{"formula": "Si(100)-(2×1) passivated with one H per dimer atom, in which 1.7 H/nm² have been swapped for Cl", "case": "1.18 nm² cell", "xc": "r2SCAN+rVV10", "remark": "from a provisional projection", "mean Cl-Si ICOHP (added Cl bonded to 1 Si) [eV]": -6.97, "mean Cl-Si bond order ICOBI (added Cl bonded to 1 Si)": 0.88}
{"formula": "a-InGaZnO4 at a low density of 4.75 g/cm³", "case": "Ga atom (bonded to 4 O; 3.30 Å from the defect) at an O vacancy holding one H (charge +1; as H on metal; the missing O was bonded to 2 Ga and 1 Zn; nearest metals Zn at 2.0 Å, Ga at 2.5 Å, Ga at 3.3 Å, In at 3.6 Å and In at 3.7 Å)", "xc": "r²SCAN", "remark": "such values missed their lab check; a learned potential made the glass; includes a lasting rearrangement of the glass", "quadrupole coupling C_Q of ⁷¹Ga [MHz]": 18.1, "field-gradient asymmetry η": 0.82}